First-principles data

* Co–B–P glass (60 at.% Co, 18 at.% B and 22 at.% P): r2SCAN meta-GGA (remark: a learned potential made the glass) density 7.330 g/cm^3, mean number of nearest neighbours 10.8, mean nearest-neighbour bond distance 2.361 Å, formation energy E_f -0.162 eV per atom
* melt-quenched amorphous Al–Y–Hf–O–N (17.6 at.% Al, 13.4 at.% Y, 10.9 at.% Hf, 37.8 at.% O and 20.3 at.% N): r2SCAN+rVV10 (remark: a learned potential made the glass) density 5.761 g/cm^3, Young's modulus of elasticity 139 GPa, mean cationic coordination number ⟨CN⟩ 5.21, mean nearest-neighbour bond distance 2.109 Å, formation energy E_f -2.82 eV per atom
* melt-quenched amorphous Si–B–Sr–O (19.2 at.% Si, 13.7 at.% B, 4.1 at.% Sr and 63 at.% O): r2SCAN+rVV10 (remark: a learned potential made the glass) density 2.424 g/cm^3, Young's modulus of elasticity 44.7 GPa, mean cationic coordination number ⟨CN⟩ 3.96, mean nearest-neighbour bond distance 1.741 Å, formation energy E_f -2.86 eV per atom
* amorphous Co56Zr18Ta17Cu9: r2SCAN meta-GGA (remark: a learned potential made the glass) density 10.15 g/cm^3, mean number of nearest neighbours 12.3, mean nearest-neighbour bond distance 2.712 Å, formation energy E_f -0.00143 eV per atom
* melt-quenched amorphous Ti–Ge–Nb–O (23.2 at.% Ti, 5.9 at.% Ge, 3.6 at.% Nb and 67.3 at.% O): r2SCAN+rVV10 (remark: a learned potential made the glass) density 4.000 g/cm^3, Young's modulus of elasticity 98.1 GPa, mean cationic coordination number ⟨CN⟩ 5.30, mean nearest-neighbour bond distance 1.903 Å, formation energy E_f -2.94 eV per atom
* amorphous In57Si28Sn15 oxide: r2SCAN+rVV10 (remark: a learned potential made the glass) density 5.603 g/cm^3, Young's modulus of elasticity 101 GPa, mean cationic coordination number ⟨CN⟩ 5.21, mean nearest-neighbour bond distance 2.028 Å, formation energy E_f -2.13 eV per atom
* melt-quenched amorphous Zr–Ti–Ta–O (13.5 at.% Zr, 11.2 at.% Ti, 7.4 at.% Ta and 67.9 at.% O): r2SCAN+rVV10 (remark: a learned potential made the glass) density 5.662 g/cm^3, Young's modulus of elasticity 109 GPa, mean cationic coordination number ⟨CN⟩ 6.08, mean nearest-neighbour bond distance 2.044 Å, formation energy E_f -3.37 eV per atom
* amorphous Ge28Se43Te29: r2SCAN+rVV10 (remark: a learned potential made the glass) density 4.719 g/cm^3, Young's modulus of elasticity 17.6 GPa, mean number of nearest neighbours 2.57, mean nearest-neighbour bond distance 2.490 Å, formation energy E_f -0.0965 eV per atom
* melt-quenched amorphous Al–Zr–Hf–Si–O (12.8 at.% Al, 10.3 at.% Zr, 6.4 at.% Hf, 6 at.% Si and 64.5 at.% O): r2SCAN+rVV10 (remark: a learned potential made the glass) density 5.006 g/cm^3, Young's modulus of elasticity 126 GPa, mean cationic coordination number ⟨CN⟩ 5.36, mean nearest-neighbour bond distance 1.965 Å, formation energy E_f -3.38 eV per atom
* amorphous Sb31Ge11In10Te48: r2SCAN+rVV10 (remark: a learned potential made the glass) density 5.875 g/cm^3, Young's modulus of elasticity 26.0 GPa, mean number of nearest neighbours 3.00, mean nearest-neighbour bond distance 2.866 Å, formation energy E_f -0.0308 eV per atom
* melt-quenched amorphous Ti–Al–Zr–O (15.3 at.% Ti, 13.1 at.% Al, 7.1 at.% Zr and 64.5 at.% O): r2SCAN+rVV10 (remark: a learned potential made the glass) density 4.116 g/cm^3, Young's modulus of elasticity 147 GPa, mean cationic coordination number ⟨CN⟩ 5.46, mean nearest-neighbour bond distance 1.946 Å, formation energy E_f -3.35 eV per atom
* amorphous Mo61Cu23Al16: r2SCAN meta-GGA (remark: a learned potential made the glass) density 8.651 g/cm^3, mean number of nearest neighbours 12.6, mean nearest-neighbour bond distance 2.778 Å, formation energy E_f 0.185 eV per atom
* melt-quenched amorphous Si–Al–O (27.6 at.% Si, 6.9 at.% Al and 65.5 at.% O): r2SCAN+rVV10 (remark: a learned potential made the glass) density 2.306 g/cm^3, Young's modulus of elasticity 72.5 GPa, mean cationic coordination number ⟨CN⟩ 4.06, mean nearest-neighbour bond distance 1.650 Å, formation energy E_f -3.00 eV per atom
* amorphous Al64Mg36 oxide: r2SCAN+rVV10 (remark: a learned potential made the glass) density 3.019 g/cm^3, Young's modulus of elasticity 132 GPa, mean cationic coordination number ⟨CN⟩ 4.57, mean nearest-neighbour bond distance 1.886 Å, formation energy E_f -3.13 eV per atom
* melt-quenched amorphous Si–Ge–La–O (25.2 at.% Si, 6.7 at.% Ge, 1.7 at.% La and 66.4 at.% O): r2SCAN+rVV10 (remark: a learned potential made the glass) density 2.728 g/cm^3, Young's modulus of elasticity 62.9 GPa, mean cationic coordination number ⟨CN⟩ 4.06, mean nearest-neighbour bond distance 1.692 Å, formation energy E_f -2.74 eV per atom
* melt-quenched amorphous Ta–Zr–La–O (19.8 at.% Ta, 8.2 at.% Zr, 2.4 at.% La and 69.6 at.% O): r2SCAN+rVV10 (remark: a learned potential made the glass) density 7.194 g/cm^3, Young's modulus of elasticity 102 GPa, mean cationic coordination number ⟨CN⟩ 6.08, mean nearest-neighbour bond distance 2.072 Å, formation energy E_f -3.25 eV per atom
* melt-quenched amorphous Si–Mg–O–N (34.5 at.% Si, 8.1 at.% Mg, 17.8 at.% O and 39.6 at.% N): r2SCAN+rVV10 (remark: a learned potential made the glass) density 2.930 g/cm^3, Young's modulus of elasticity 194 GPa, mean cationic coordination number ⟨CN⟩ 4.19, mean nearest-neighbour bond distance 1.810 Å, formation energy E_f -1.62 eV per atom
* melt-quenched amorphous GeTeS (atomic ratio Ge:Te:S = 32:52:16): r2SCAN+rVV10 (remark: a learned potential made the glass) density 4.908 g/cm^3, Young's modulus of elasticity 22.9 GPa, mean number of nearest neighbours 2.65, mean nearest-neighbour bond distance 2.556 Å, formation energy E_f -0.0201 eV per atom
* melt-quenched amorphous Si–Ta–Al–O–N (28.3 at.% Si, 5.8 at.% Ta, 2.2 at.% Al, 42 at.% O and 21.6 at.% N): a learned potential density 3.556 g/cm^3, atom density 74.32 atoms/nm³, mean cationic coordination number 4.159
* a-TiW (atomic ratio Ti:W = 57:43): r2SCAN meta-GGA (remark: a learned potential made the glass) density 10.57 g/cm^3, mean number of nearest neighbours 12.7, mean nearest-neighbour bond distance 2.898 Å, formation energy E_f 0.191 eV per atom
* amorphous Al50Zn39B11 oxide: r2SCAN+rVV10 (remark: a learned potential made the glass) density 3.805 g/cm^3, Young's modulus of elasticity 109 GPa, mean cationic coordination number ⟨CN⟩ 4.13, mean nearest-neighbour bond distance 1.829 Å, formation energy E_f -2.57 eV per atom
* melt-quenched amorphous Sn–Ga–In–O (21.4 at.% Sn, 12.5 at.% Ga, 1.8 at.% In and 64.3 at.% O): r2SCAN+rVV10 (remark: a learned potential made the glass) density 6.302 g/cm^3, Young's modulus of elasticity 130 GPa, mean cationic coordination number ⟨CN⟩ 5.51, mean nearest-neighbour bond distance 2.025 Å, formation energy E_f -1.83 eV per atom
* amorphous Al54Sr46 oxynitride with 31% N: r2SCAN+rVV10 (remark: a learned potential made the glass) density 3.870 g/cm^3, Young's modulus of elasticity 99.3 GPa, mean cationic coordination number ⟨CN⟩ 5.07, mean nearest-neighbour bond distance 2.278 Å, formation energy E_f -2.55 eV per atom
* melt-quenched amorphous Si–Ba–Zr–O–N (21.7 at.% Si, 12 at.% Ba, 5 at.% Zr, 52.7 at.% O and 8.6 at.% N): r2SCAN+rVV10 (remark: a learned potential made the glass) density 3.952 g/cm^3, Young's modulus of elasticity 69.1 GPa, mean cationic coordination number ⟨CN⟩ 5.31, mean nearest-neighbour bond distance 2.240 Å, formation energy E_f -2.93 eV per atom